Calculated properties

Task: estimate the RPBE result for Ti substituting for Si at the Σ5 (210)[001] symmetric tilt grain boundary in fluorite NiSi2 (one solute atom per 1.30 nm²) (remark: not checked against measurements; the solute relaxes over 1 Å off that site).
Answer: minimum segregation energy over all sites, relative to a substitutional site in bulk NiSi2 (negative if bound) -0.73 eV